the aqueous reaction H2O2 + GeF3(SnH3) → H2O + GeF3(OSnH3), undissociated molecules at 1 mol/L in pure water, no explicit solvent
functional: ωB97M-V/SMD//B3LYP-D4
remark: checked against only a few measurements
change in Gibbs energy on reaction at 25 °C: -318.7 kJ mol⁻¹
reaction electronic energy: -332.5 kJ mol⁻¹

*CH₃C(O)CHC(CH₂)O + *O → *CH₂C(O)CHC(CH₂)O + *OH on Mo(111)
functional: harmonic transition-state theory on r2SCAN+rVV10//rev-vdW-DF2
remark: the same calculation in rev-vdW-DF2 missed its lab check on barriers
log10(kf/s⁻¹) at 200 °C, per site at unit coverages: 6.2
log10(kf/s⁻¹) at 300 °C, per site at unit coverages: 7.3
log10(kf/s⁻¹) at 400 °C, per site at unit coverages: 8.0
log10 of the site-normalized backward rate constant in s⁻¹ at unit coverages, 300 °C: 8.4

interstitially incorporated Al in amorphous MgSiO₃, defect charge +1, EF at mid-gap, mean over cells (lowest-energy site in each)
functional: PBEsol on r2SCAN geometries
remark: not checked against measurements; a learned potential made the glass
formation energy in the Al-rich limit (bulk Al reference): -0.86 eV
solution energy referenced to the isolated Al atom: -4.67 eV

the gas-phase dissociative electron attachment e⁻ + NEt3 → CH3CH2N(CH2)CH2CH3⁻ + CH3, parent molecule: triethylamine
functional: PBE0-D3(BJ)//ωB97X-D3(BJ)
remark: not checked against measurements
0 K thermochemical limit for the reaction: 3.58 eV

gas-phase dissociation AlMe(SiH3)⁺ → Al(SiH3)⁺ + CH3
functional: ωB97M-V//ωB97X-D3(BJ)
remark: not checked against measurements
energy of dissociation at 0 K: 3.25 eV

diffusion of the Si vacancy along the coincidence interface of C54 TiSi2(001) with two sheets of graphene, matched at 1:4 surface cells, rotated by 0.1°, graphene strained by -2.8% and -3.4%, with a the shortest axis and c the longest
functional: RPBE+D4
remark: the same calculation in r2SCAN missed its lab check; an idealized interface; its dispersion energy is unsure
migration energy along [110]: 1.08 eV
migration energy in the plane, orthogonal to [110]: 1.08 eV
minimum migration barrier over directions, relative to the bulk value: 0.51 eV
migration barrier in the easiest direction minus the bulk's, plus the segregation energy: -1.71 eV

gaseous WH(CH3O)(CO)5
functional: ωB97X-D3(BJ)
electric dipole magnitude: 1.17 D

gas-phase reaction Zn(vinyl)2 → Zn(vinyl) + vinyl
functional: CCSD(T)//PBE0-D3(BJ)
remark: not checked against measurements
bond dissociation energy at 298 K (as an enthalpy): 354.8 kJ mol⁻¹

polar orthorhombic (Pca2_1) Hf₀.₅Zr₀.₅O₂, Al on 6.25% of cation sites, Ce on 3.12% of cation sites, compensating O vacancies on 1.56% of O sites, zero stress, single Zr₁₅Hf₁₄Al₂CeO₆₃ SQS, homogeneous polarization switching via Pbcm, O ions crossing the cation planes
functional: DFT (LDA)
remark: the same calculation in r2SCAN+rVV10 missed its lab check; real films switch at far lower fields
intrinsic coercive field from the maximum slope of the switching path, forward: 14.5 MV/cm
Ec (intrinsic, max. path slope, backward): 15.0 MV/cm

the gas-phase ion-pair formation e⁻ + Ir(NMe2) → Ir⁻ + NMe2⁺ + e⁻
functional: ωB97M-V//ωB97X-D3(BJ)
remark: not checked against measurements; a ground state's spin is unsure; the ion is taken intact, though it has a lower isomer
0 K thermochemical limit for the reaction: 10.16 eV

formation of the ReF₃⁺/O⁻ ion pair in electron collisions with free ReOF₃ molecules
functional: B2GP-PLYP-D3(BJ)//ωB97X-D3(BJ)
remark: not checked against measurements
0 K thermochemical limit for the reaction: 13.91 eV

the gas-phase dissociative ionization e⁻ + Hf(NCO)4 → Hf(NCO)3 + NCO⁺ + 2 e⁻
functional: PBE0-D3(BJ)//ωB97X-D3(BJ)
remark: not checked against measurements
0 K thermochemical limit for the reaction: 17.22 eV

bare Co(0001) substrate, ordered monolayer of the phosphonic acid C4H11O3P (R-PO(OH)2 → RPO3* + H2, R = butyl), coverage 3.81 molecules nm⁻², 1 per surface cell
functional: rev-vdW-DF2
remark: not checked against measurements; uncertain by about 0.2 μB
change in slab spin moment due to the molecular overlayer (ferromagnetic state): 0.2 μB per molecule

amorphous indium gallium zinc oxide with an atomic ratio of In:Ga:Zn = 1:2:1, O atom (bonded to 1 In, 1 Ga and 2 Zn at 1.89 to 2.20 Å), sample 1, generated by quenching, no defect introduced
functional: LAK on r2SCAN geometries
remark: such values missed their lab check; a learned potential made the glass
nuclear quadrupole coupling constant C_Q of ¹⁷O: -2.61 MHz

1,3-cyclohexadiene on the Cu(111) surface, chd: 1,3-cyclohexadiene
functional: rev-vdW-DF2
remark: this method missed its lab check on binding energies
Gibbs adsorption energy within the harmonic approximation at 200 °C and 10 Pa: 0.52 eV
Gibbs adsorption energy within the harmonic approximation at 300 °C and 10 Pa: 0.76 eV
Gibbs adsorption energy within the harmonic approximation at 400 °C and 10 Pa: 1.00 eV

anation of [Ag(H₂O)₅]⁺ by I⁻ to form [AgI(H₂O)] + 4 H₂O in aqueous medium
functional: DLPNO-CCSD(T)/CBS//B3LYP-D4 plus ωB97M-V/SMD solvation with no outer waters
remark: the same calculation in ωB97M-V/SMD missed its lab check; the method's mean absolute error on like measurements is 9.5 log units; a structure keeps a stray imaginary mode
log10 of the stability constant at 25 °C: 17.2

isolated system of one neutral titanium atom and one neutral xenon atom, lowest-lying state found, central collision (b = 0), energy in the centre-of-mass frame
functional: scalar-relativistic ωB97M-V
remark: not checked against measurements
minimum internuclear distance at a collision energy of 1000 eV: 0.615 Å
minimum internuclear distance at a collision energy of 3000 eV: 0.4304 Å

amorphous oxide of In and Zn in the atomic ratio 1:3, Zn atom (bonded to 5 O; 3.37 Å from the defect) at an O vacancy (charge 0; the missing O was bonded to 1 In and 3 Zn; nearest metals In at 1.7 Å, Zn at 1.8 Å, Zn at 1.9 Å, Zn at 2.3 Å and Zn at 3.4 Å)
functional: DFT-r2SCAN
remark: such values missed their lab check; a learned potential made the glass
nuclear quadrupole coupling constant C_Q of ⁶⁷Zn: -13.3 MHz
ηQ: 0.41

gaseous AlMe3(CO)
functional: PBE0-D3(BJ)
shortest Al–C bond distance between the central atom and a ligand: 1.973 Å
longest Al–C distance from central atom to ligand: 2.212 Å
intrinsic atomic orbital charge on the central Al: 0.98 e
q_Bader(Al), central atom: 2.33 e

bare Si(100), with buckled dimers (p(2×2)) versus amorphous Si2N2O with 1.7 NH2, 3.4 OH and 3.4 NH per nm², initial uptake of Si2H6 with no inhibitor, precursor at 10 Pa
functional: transition-state theory on optB88-vdW//r2SCAN+rVV10 (no better than guessing on published processes)
remark: r2SCAN+rVV10 missed its lab check on sticking probabilities; first steps on ideal surfaces, not a film's selectivity; one patch of a glass that a learned potential made; the limits are for a further step that takes 1 s or no time; the slab has a lower form; this approach missed its lab check on selectivity
lower bound on log10 of the ratio of the uptake rate on bare Si to that on Si₂N₂O at 500 °C: 5.7
lower bound on log10 of the ratio of the uptake rate on bare Si to that on Si₂N₂O at 600 °C: 4.9
upper limit of the log10 uptake rate ratio, bare Si vs. Si₂N₂O, at 500 °C: 7.5
upper limit of the log10 uptake rate ratio, bare Si vs. Si₂N₂O, at 600 °C: 6.5

rocksalt SrO/BaO (110) superlattice, 2 and 2 cation planes in turn, stress-free, space group Pmmn
functional: r2SCAN+rVV10
remark: not checked against measurements
calculated band gap: 2.58 eV

argutite (GeO₂), Va_{Ge}–Hᵢ center, charge -3, atom: O with 1 H at 0.99 Å and 2 Ge at 1.88 to 1.89 Å, 1.0 Å from the defect
functional: DFT-r2SCAN
O Bader charge q (ground state): -1.32 e
shift in the QTAIM atomic charge of O from its value in the defect-free crystal: -0.03 e

Ta₂O₅ (amorphous), reaction Ta-O + H2O → Ta-OH + H-O of one molecule with one Ta-O bond, for one 1.92 Å Ta–O bond selected for low product energy, attacked Ta coordinated by 6 O, leaving O by 2 Ta, Ta–O–Ta angle 143°
functional: transition-state theory on r2SCAN+rVV10
remark: not checked against measurements; a learned potential made the glass; other bonds change too; the search is unsure in glasses with a metal; the attacked bond doesn't fully break; no tunnelling or back reaction
log₁₀ of the pseudo-first-order rate constant per bond in s⁻¹, in equilibrium with gas at 1 bar and 400 °C: 2.4
log₁₀ of the pseudo-first-order rate constant per bond in s⁻¹, in equilibrium with gas at 1 bar and 900 °C: 3.4

Ge (space group Fd3̄m), under equibiaxial tensile strain in the (100) plane, relaxed along the normal
functional: DFT-r2SCAN
E_strain at 20% biaxial strain: 437.2 meV/atom